Calculated properties

DFT-LDA predicts that ZnPt₃ [Cmmm, orthorhombic] has an average DOS within approximately ±0.2 eV of the Fermi level of 0.703 states/eV per atom and an average vF of 5.171 10⁵ m/s.
DFT (r2SCAN) predicts that Ta2AsPO10 [P-4m2] (remark: doubtful: two programs disagree under PBEsol) has an average nearest-neighbor distance ⟨dNN⟩ of 1.664 angstrom and an As–neighbour distance averaged over the 4 closest atoms of 1.657 angstrom.
HISS gives ordered HgSe₀.₅Te₀.₅ [R3m, rhombohedral] (under biaxial strain of +1.5% in the (11-20) plane) an E_strain of 3.620 meV per atom and a mean in-plane stress σ∥ (positive = tensile) of 1.258 GPa.
hybrid DFT (HSE06) gives ordered Rb₀.₅Na₀.₅Br [R-3m, rhombohedral] a Debye temperature (elastic) of 160.1 K.
DFT-LDA predicts that WLiRbO₄ [I-4, tetragonal] (remark: without LO-TO splitting) has an ω_max(Γ) of 963 cm^-1.
HSEsol gives ordered Si₀.₅Ge₀.₅ [P-3m1, trigonal] (remark: doubtful: it includes the strain energy of another functional's geometry) an energy difference ΔE with respect to the zincblende phase of 12.61 meV per atom.
DFT-LDA gives AlGaBSb₃ [Imm2, orthorhombic] a calculated minimum direct band gap of 0.185 eV.
hybrid DFT (HSE06) predicts that Fe₅Ni [P2/m, monoclinic] has an average DOS within approximately ±0.2 eV of the Fermi level of 0.378 states/eV per atom, a spin polarisation in the vicinity of the Fermi level of -46.23 % and a maximum local spin moment of 3.199 μ_B.
rMS-RPBEl predicts that LuCu2 [Fd-3m] (on the lattice of LuIr2) has an average DOS within approximately ±0.2 eV of the Fermi level of 0.695 states/eV per atom.
LC-ωPBE predicts that ZrRu2Si [Fm-3m] has a calculated band-gap energy of 5.18 eV.
hybrid DFT (HSE06) predicts that CaYPt2 [P4/mmm] has a Debye temperature (elastic) of 226.4 K.
DFT (r2SCAN) predicts that ordered Ga₀.₆₂₅Al₀.₃₇₅Sb₀.₅As₀.₅ [Amm2, orthorhombic] (-1.5% [100] uniaxial strain) has a maximum first-shell Sb–neighbour separation r_max of 2.636 angstrom and a strain averaged over the two transverse directions of 0.338 %.
DFT (PBEsol) predicts that Tl₂S [P-3m1, trigonal] (remark: doubtful: it relaxed to a cell whose proportions differ from the given one's by over 8%) has a maximum zone-centre phonon frequency ω_max of the modelled cell of 207.3 cm^-1.
evGW0@r²SCAN predicts that HgZn₂STe₂ [Imm2, orthorhombic] has a calculated band-gap energy of 1.26 eV.
DFT (PBEsol) predicts that NiGe [P6₃/mmc, hexagonal] has a wavenumber of the lowest-lying optical phonon at the Brillouin zone centre (negative if imaginary) of 172.4 cm^-1.
GLLB-SC gives zinc-blende GaN [F-43m] (+3% uniaxial strain along [111], other dimensions held) a calculated minimum direct band gap of 2.565 eV. In experiments on unstrained GaN (zincblende, F-43m), the band gap is 3.3 eV (0 K, direct).
AM05 gives FeRuZrSc [F-43m, cubic] an average DOS within approximately ±0.2 eV of the Fermi level of 0.784 states/eV per atom and an average vF of 3.869 10⁵ m/s.
PET-OMat-S (machine-learned potential) predicts that La2AsTe [R-3m] (+0.5% biaxial strain in the (11-20) plane) has a V/N of 32.0 Å^3/atom.
DFT (r2SCAN) gives SnHfGe₂O₈ [I-4, tetragonal] a calculated minimum direct band gap of 3.174 eV.
hybrid DFT (HSE06) gives ZnCuScMg [F-43m, cubic] a wavenumber of the lowest-lying optical phonon at the Brillouin zone centre (negative if imaginary) of 102.8 cm^-1.
DFT (PBEsol) predicts that BeO [P42/mnm] (-1.2% biaxial strain in the (100) plane) has an E_strain of 2.867 meV per atom and a mean in-plane stress σ∥ (positive = tensile) of -5.073 GPa.
PET-OMat-S (machine-learned potential) predicts that ordered Ga₀.₇₅Al₀.₂₅N [R3m, rhombohedral] (-1.6% [11-20] uniaxial strain) (remark: without LO-TO splitting) has an ω_max(Γ) of 758 cm^-1.
DFT (r2SCAN) gives ordered Mg₀.₄Zn₀.₆ [R-3m, rhombohedral] a wavenumber of the lowest-lying optical phonon at the Brillouin zone centre (negative if imaginary) of 58.57 cm^-1.
RPA@r²SCAN gives Y₂SH₄ [R-3m, rhombohedral] a formation energy of -1.19 eV/atom.
DFT (PBEsol) predicts that AlFeCr₂ [Pmmm, orthorhombic] (+2.4% equibiaxial strain in (001), other strain components zero) (remark: doubtful) has a net spin moment of 0.25 μB per atom.
hybrid DFT (HSE06) predicts that NiCa₂N₂ [I4/mmm, tetragonal] has a net spin moment of 0.00 μB per atom.
PBEsol+D3(BJ) gives B3 BeTe (applied [110]–[001] shear of +6.75%) a static relative permittivity of 8.5.
HISS predicts that ordered Ga₀.₂₅Al₀.₇₅As₀.₅P₀.₂₅Sb₀.₂₅ [Pm, monoclinic] has a V/N of 23.5 Å^3/atom.
DFT (PBEsol) gives VAuO₃ [Cm, monoclinic] a ρ_calc of 6.222 g cm⁻³, an average nearest-neighbor distance ⟨dNN⟩ of 1.752 angstrom, a lattice constant a of 12.34 angstrom, a unit cell dimension b of 3.491 angstrom, a c-axis length of 3.700 angstrom and a lattice angle β of the conventional cell of 97.82 °.
DFT (r2SCAN) gives RbBe4As3 [P4/mmm] a ρ_calc of 3.980 g cm⁻³, an average nearest-neighbor distance ⟨dNN⟩ of 2.435 angstrom, a lattice constant a of 3.786 angstrom, a c-axis length of 10.08 angstrom and an average Rb-site bond length (20 nearest neighbors) of 3.797 angstrom.
hybrid DFT (HSE06) gives ordered In₀.₂Al₀.₈Sb [I-4, tetragonal] a calculated band-gap energy of 1.72 eV.
DFT (PBEsol) gives ordered LiMg₀.₅Hg₀.₅F₃ [R3, rhombohedral] (remark: without LO-TO splitting) an ω_max(Γ) of 436 cm^-1.